Mg2CoWO6 [R3, No. 146], neutral W vacancy, 40-site supercell
functional: r²SCAN
calculated gap between the highest occupied and lowest unoccupied levels: 0.224 eV

Cu2InAlSe4 [I-42m, No. 121], Tl substituting for In, 1 out of 4
functional: PBEsol
calculated gap between the highest occupied and lowest unoccupied levels: 0.000 eV

LiCO2 [P21/c, No. 14], neutral O vacancy (site 2 of 2), 32-site supercell
functional: DD-PBE0
calculated gap between the highest occupied and lowest unoccupied levels: 5.502 eV

Ti3InN [R-3m], Bi substituting for Ti, 1 in 21
functional: HSE06
calculated gap between the highest occupied and lowest unoccupied levels: 0.000 eV

Ga5AlAs2Sb4 [Cm, No. 8], neutral Ga vacancy (site 5 of 5), 36-site supercell
functional: HSE06
calculated gap between the highest occupied and lowest unoccupied levels: 0.000 eV

aluminum(III) oxide (Al2O3) [Pm, No. 6], N substituting for O (site 8 of 9), 1 out of 18
functional: DSH
calculated gap between the highest occupied and lowest unoccupied levels: 6.181 eV
net spin magnetization integrated over the cell: 1 μ_B
highest spin moment of any atom: 0.679 μ_B

MgCd2ZnSe4 [P3m1], Bi substituting for Se (next to 3 Mg and 1 Zn), 1 in 16
functional: WC
remark: doubtful: the moment doesn't fit the electron count, so bands are partly filled on this k-mesh
calculated gap between the highest occupied and lowest unoccupied levels: 0.000 eV

stannite copper zinc tin selenide, Ir substituting for Sn, 1 out of 4
functional: PBEsol
calculated gap between the highest occupied and lowest unoccupied levels: 0.000 eV

dicesium plutonyl tetrachloride (Cs2PuO2Cl4) [C2/m, No. 12], N substituting for O, x_N = 25%
functional: LDA+U
calculated gap between the highest occupied and lowest unoccupied levels: 1.651 eV

InGa3AsSb3 [Pm], Te substituting for Sb (site 2 of 3), 1 in 12
functional: HSE06
calculated gap between the highest occupied and lowest unoccupied levels: 0.000 eV

calcium metavanadate (CaV2O6) [C2/m, No. 12], Cr substituting for vanadium, 1 out of 6
functional: HSE06
calculated gap between the highest occupied and lowest unoccupied levels: 3.292 eV
net spin magnetization integrated over the cell: 1 μ_B
highest spin moment of any atom: 0.855 μ_B

In4Al2P3As3 [Pmm2, No. 25], neutral In vacancy (site 4 of 4), 24-site supercell
functional: PBEsol
calculated gap between the highest occupied and lowest unoccupied levels: 0.000 eV

In3AlP3As [R3m, No. 160], Ge substituting for As (next to 4 In), 1 out of 6
functional: LDA
calculated gap between the highest occupied and lowest unoccupied levels: 0.000 eV

RbK2Bi [P-6m2, No. 187], Ba substituting for K (next to 3 Bi and 6 K), 1 out of 12
functional: HSE06
remark: doubtful: the moment doesn't fit the electron count, so bands are partly filled on this k-mesh
calculated gap between the highest occupied and lowest unoccupied levels: 0.000 eV
net spin magnetization integrated over the cell: 0.750 μ_B
highest spin moment of any atom: 0.106 μ_B

BaO8Cl2 [Fddd], F substituting for O (2-fold site), 1 in 32
functional: DSH
calculated gap between the highest occupied and lowest unoccupied levels: 5.726 eV
net spin magnetization integrated over the cell: 1 μ_B
highest spin moment of any atom: 0.372 μ_B

TlSe-type In0.5Ga0.5Te [I4/mcm, No. 140]
functional: optPBE-vdW
calculated gap between the highest occupied and lowest unoccupied levels: 0.000 eV

Pb2Sn2S3Te [P-1, No. 2]
functional: BEEF-vdW
calculated gap between the highest occupied and lowest unoccupied levels: 0.155 eV

MnHfAs2O8 [I-4m2, No. 119], neutral Mn-on-As antisite (site 2 of 2), 36-site supercell
functional: GW (G0W0 from r2SCAN)
remark: not the ground state
calculated gap between the highest occupied and lowest unoccupied levels: 2.118 eV

Fr2PtCl6 [Fm-3m, No. 225], S substituting for Cl, 1 out of 24
functional: HSE06
calculated gap between the highest occupied and lowest unoccupied levels: 1.863 eV
net spin magnetization integrated over the cell: 1 μ_B
highest spin moment of any atom: 0.527 μ_B

Cd6S2SeTe3 [P3m1, No. 156], neutral Te-on-Cd antisite (site 2 of 6), 36-site supercell
functional: LDA
calculated gap between the highest occupied and lowest unoccupied levels: 0.155 eV

RbK3Na2As2 [P3m1, No. 156], neutral Rb vacancy, 32-site supercell
functional: PBEsol
calculated gap between the highest occupied and lowest unoccupied levels: 0.000 eV

Zn3Al2Te6 [R3], neutral Zn vacancy, 33-atom cell
functional: HSE06
calculated gap between the highest occupied and lowest unoccupied levels: 1.278 eV

inverse perovskite Ba3PbO
functional: HSE06
calculated gap between the highest occupied and lowest unoccupied levels: 0.000 eV

GaAl5As3Sb3 [Pm], neutral As vacancy (site 2 of 3), 24-atom cell
functional: r²SCAN
calculated gap between the highest occupied and lowest unoccupied levels: 0.000 eV